{"compound": "WMoSSe3", "space_group": "P3m1", "system": "+4.5% shear strain between [1-100] and [11-20]", "method": "DFT (LDA)", "remark": "doubtful", "electron effective mass m* [m0]": 0.54}
{"compound": "Al₄P₃As", "space_group": "R3m, no. 160", "method": "BLYP", "electron effective mass m* [m0]": 0.35}
{"compound": "ilmenite-type MnGeO3", "space_group": "R-3", "method": "DFT-PBEsol", "electron effective mass m* [m0]": 0.31}
{"compound": "berlinite AlPO4", "space_group": "P3121", "system": "-2% biaxial strain in the (0001) plane", "method": "DFT-PBE", "electron effective mass m* [m0]": 0.51}
{"compound": "platinic oxide (PtO₂)", "system": "2D sheet", "method": "DFT (r2SCAN)", "electron effective mass m* [m0]": 1.44}
{"compound": "h-boron nitride", "space_group": "P6₃/mmc, no. 194", "system": "under +5.4% shear between [11̄00] and [112̄0]", "method": "DFT (LDA)", "electron effective mass m* [m0]": 0.52}
{"compound": "Hf₂CaBaO₆", "space_group": "P4mm, no. 99", "system": "P4mm atomic arrangement with 67% mixed pairs", "method": "DFT (LDA)", "electron effective mass m* [m0]": 0.53}
{"compound": "Ga₂In₂SSe₃", "space_group": "P3m1, no. 156", "system": "biaxially strained by -1% in the (0001) plane", "method": "SCAN", "electron effective mass m* [m0]": 0.15}
{"compound": "In₅Y₃N₈", "space_group": "Cmm2, no. 35", "system": "biaxially strained by +2.4% in the (001) plane", "method": "DFT (LDA)", "electron effective mass m* [m0]": 0.17}
{"compound": "rutile-type nickel difluoride", "system": "biaxially strained by -0.8% in the (001) plane", "method": "DFT (r2SCAN)", "electron effective mass m* [m0]": 2.18}
{"compound": "orthorhombic LISe", "method": "DFT-PBEsol", "electron effective mass m* [m0]": 0.21}
{"compound": "α-cristobalite-like carbon dioxide", "space_group": "P4₁2₁2, no. 92", "method": "DFT (LDA)", "electron effective mass m* [m0]": 0.91}
{"compound": "Li2BiNbO6", "space_group": "R3", "method": "DFT (r2SCAN)", "electron effective mass m* [m0]": 0.69}
{"compound": "Sr₂GeSi₂O₈", "space_group": "P4bm, no. 100", "method": "DFT-PBE", "electron effective mass m* [m0]": 0.42}
{"compound": "Ga₂In₂P₃As", "space_group": "R3m, no. 160", "system": "uniaxially strained by +3% along [0001]", "method": "DFT (r2SCAN)", "electron effective mass m* [m0]": 0.06}
{"compound": "TaCu₃As₂I₂", "space_group": "Cmm2, no. 35", "system": "biaxially strained by +1.5% in the (010) plane", "method": "DFT-PBEsol", "electron effective mass m* [m0]": 1.25}